Computed values

crystal; symmetry; system; method; remark; result; observed
CsCuZnTiS4; P2; -; HSEsol; without LO-TO splitting; maximum zone-center phonon frequency (no LO-TO splitting) 465 cm⁻¹; -
Sn; Fm-3m; -; r2SCAN+rVV10; -; "crystallographic density Dx 7.35 g/cm3; E_coh per atom 3.28 eV per atom; DOS at EF 0.501 per eV per atom"; "Sn (A5, I41/amd): density = 7.3 g/cm³ (298 K); Sn (I41/amd): cohesive energy = 301.2 kJ/mol (sublimation enthalpy at 298 K)"
chalcopyrite ZnSiN₂; -; -; DFT-HSE06; -; "computed min. direct gap 4.77 eV; crystallographic density Dx 4.92 g/cm3; signed distance to the hull of all other phases (positive above) 10 meV/atom"; -
W₂Ta; No. 165; -; DFT-r2SCAN; -; "crystallographic density Dx 18.06 g/cm3; signed distance to the hull of all other phases (positive above) 186 meV/atom; E_coh per atom 7.90 eV per atom; DOS at EF 0.77 per eV per atom"; -
Ni₆CoFe; No. 225; -; DFT-r2SCAN; -; "crystallographic density Dx 9.01 g/cm3; signed distance to the hull of all other phases (positive above) 12 meV/atom; E_coh per atom 4.72 eV per atom; DOS at EF 0.79 per eV per atom"; -
Ga₂Mg₂O₅; No. 12; temperature: 300; DFT-r2SCAN; -; "direction-averaged phonon thermal conductivity of the isotopically pure crystal at room temperature from the Boltzmann transport equation with r2SCAN 15.15 W/m-K; proportion of heat-carrying phonon scattering due to four-phonon interactions in an r2SCAN BTE calculation at room temperature 4.7 %; cutoff MFP giving half of the total lattice thermal conductivity at room temperature by the BTE with the r2SCAN meta-GGA 46.2 nm"; -
ReTl₂O₃F₃; No. 156; -; r2SCAN+rVV10; -; "crystallographic density Dx 8.21 g/cm3; signed distance to the hull of all other phases (positive above) -72 meV/atom; E_coh per atom 4.65 eV per atom"; -
tetragonal MoBaO₄; -; -; r2SCAN+U; -; net magnetic moment μ 0.00 Bohr magnetons per atom; -
WYRaRbO₆; No. 216; (100) facet; DFT-r2SCAN; -; surface energy 1.04 J/m²; -
ScSbS₃; No. 62; -; DFT-HSE06; -; computed min. direct gap 1.22 eV; -
Cu₂ScSi₂; No. 139; (114) facet; DFT-r2SCAN; -; WF 4.36 eV; -
AlCuO₂; No. 122; (102) facet; DFT-r2SCAN; -; surface energy 1.26 J/m²; -
Sn₄Pt₃IrHf₄; No. 215; -; DFT-r2SCAN; -; bulk modulus B0 154 GPa; -
Tm₉Ca₄O₈H₄F₁₅; No. 186; -; DFT-HSE06; 4f levels left out; computed band-gap energy 2.36 eV; -
MnTiSiO5; P-1; -; r2SCAN+U; -; "largest atomic magnetic moment 4.13 μ_B; magnetization 0.00 T; ferromagnetic stabilization energy relative to the lowest competing magnetic order -1 meV per magnetic atom"; -
VAuCu₂Se₄; No. 144; (10-11) facet; DFT-r2SCAN; may be polar; surface energy 0.51 J/m²; -
Zn₂Cu₃Ni; No. 47; -; DFT-r2SCAN; -; net magnetic moment μ 0.00 Bohr magnetons per atom; -
PdLi₂H₃; No. 65; -; DFT-r2SCAN; -; net magnetic moment μ 0.00 Bohr magnetons per atom; -
MnCdO₃; No. 62; (001) facet; r2SCAN+U; -; surface energy 1.16 J/m²; -
B1 YTe; -; -; r2SCAN+rVV10; -; "energy width of the hyperbolic regime 0.00 eV; CIELAB chroma C*ab 43; lightness index L* 60; red–green coordinate a* 17; colour coordinate b* 40; plasma energy (minimum over polarisation directions) 5.89 eV"; -
V₂O₃F₂; No. 12; -; r2SCAN+U+rVV10; -; V/N 11.3 Å^3/atom; -
PrZn3P3; P63/mmc; -; DFT-HSE06; 4f levels left out; computed band-gap energy 0.46 eV; -
ThBeN₂; No. 166; -; r2SCAN+rVV10; -; net magnetic moment μ 0.00 Bohr magnetons per atom; -
Pd₅ZrSi; No. 123; -; DFT-r2SCAN; -; "crystallographic density Dx 9.86 g/cm3; signed distance to the hull of all other phases (positive above) -16 meV/atom; E_coh per atom 5.20 eV per atom; DOS at EF 0.25 per eV per atom"; -